DFT results

Within r2SCAN on HSE06 geometries, Ga on Al's site next to N on O's site in θ-Al2O3 (C2/m) (charge 0, spin 1/2, on the Al site with 4 O at a mean 1.77 Å and the O site with 3 Al at a mean 1.79 Å, about C1 symmetry, nucleus: Al with 5 O at 1.88 to 2.02 Å and 1 N at 1.90 Å, 1.9 Å from the atom with the most spin) is found to have a quadrupole coupling eQVzz/h of ²⁷Al of -7.65 MHz and a net spin on the atom (in its Voronoi cell) of -0.004 electrons.